Cu2SbBr (R-3m, no. 166) / PBE / volume: 19.9 Å³/atom
CuSn2 (I4/mmm, no. 139) / PBE+D3(BJ) / density: 7.971 g/cm³ / mean distance to the nearest neighbour: 2.854 Å / lattice constant a: 3.164 Å / lattice constant c: 12.53 Å / mean distance from the Sn site to its 13 nearest neighbours: 3.208 Å
SnRuAs2 (R3m), at 1 GPa / PBEsol / density of states within about 0.2 eV of the Fermi level: 0.586 states/eV per atom / mean Fermi velocity: 4.799 10⁵ m/s
La2NiO4 (Fmmm, no. 69), (110) plane strained biaxially by +2.4%, remaining dimensions unchanged / PBEsol (remark: doubtful: the gap is so narrow that the bands may be inverted) / hole mass (harmonic mean over directions): 0.443 m_e
Nb2O5 (Pbam), +1% uniaxial strain along [010], other dimensions held / CHGNet 0.3.0 (machine-learned potential) (remark: doubtful: it relaxed to a cell whose proportions differ from the given one's by over 8%) / energy relative to the unstrained cell: 0.154 meV/atom / uniaxial stress, positive in tension: 0.299 GPa
gamma-AgI, initialized as B3 (zinc blende) / PBEsol (remark: doubtful) / mean electronic relative permittivity: 5.553 / long-wavelength refractive index (mean over directions): 2.357; vs lab value: electronic permittivity 4.9 (zincblende), refractive index 2.22 (sphalerite, at 589 nm)
CoNiZnSn (P4mm, no. 99) / SCAN / calculated band gap: 0.00 eV
CaNi4O8 (R-3m, no. 166) / LDA (remark: doubtful) / density of states within about 0.4 eV of the Fermi level: 0.519 states/eV per atom / spin polarisation near the Fermi level: 27.24 %
CaMnB3O7 (Cmme, no. 67) / PBE+U / energy of formation: -2.84 eV/atom
MgZnO2 (Cm), +3% uniaxial strain along [001] / r2SCAN / hole mass (harmonic mean over directions): 0.980 m_e
hcp Cu (P63/mmc, no. 194) / LDA / lowest optical phonon at the zone centre (negative if imaginary): 108.3 cm⁻¹
MgGe2PbO5 (P3m1, no. 156) / PBEsol (remark: doubtful: the gap is so narrow that the bands may be crossed or inverted) / calculated smallest direct gap: 0.198 eV
HfZr3S8 (I-42m), at 1.5 GPa / r2SCAN / calculated band gap: 1.25 eV
Au3Pd (Pm-3m, no. 221), at the lattice parameters of Au3Cu / r2SCAN / longitudinal speed of sound in a polycrystal: 3.768 km/s / transverse speed of sound in a polycrystal: 1.397 km/s / elastic Debye temperature: 185.9 K
Sr2BiTaO6 (P4/mmm) / BLYP (remark: without LO-TO splitting) / top optical phonon: 744 cm-1
HfSiTe, free-standing 2D crystal / PET-MAD-S 1.6 (machine-learned potential) / lowest optical phonon at the zone centre (negative if imaginary): 58.63 cm⁻¹